Computed values

Within ωB97M-V//r²SCAN+rVV10, the reaction O-[C3H9Si]* + TiI4 → O-TiI3* + [C3H9Si]I at a full inhibitor layer of (dimethylamino)trimethylsilane (bound by SiMe3(NMe2) + H* → SiC3H9* + C2H7N; 2.8 per nm²) on a-SiO2 with an OH site density of 4.1 sites/nm² (in-plane cell area 1.45 nm²) (remark: not checked against measurements; one patch of a glass that a learned potential made; the slab has a lower form) is found to have a transition-state energy (relative to the separated reactants) of 1.63 eV, an activation barrier (from the adsorbed state) of 2.18 eV, a reaction energy (from the separated reactants to the adsorbed products) of 0.03 eV and a reaction energy (from the separated reactants to the separated products) of -0.26 eV.
Within transition-state theory on rev-vdW-DF2//r²SCAN+rVV10, the reaction [C12H28NSi]* + HfCl4 → Cl* + [C12H28NSi]HfCl3* at a full inhibitor layer of (dimethylamino)dimethyl(octyl)silane (bound by SiMe2(nOct)(NMe2) → SiC12H28N* + ½ H2; 1.3 per nm²) on bare Cu(111) surface (supercell area 1.48 nm², p_gas = 10 Pa) (remark: not checked against measurements; with estimated vibrations) is found to have a log10 of the rate constant of the reaction from the adsorbed state in s⁻¹ (250 °C) of 1.6.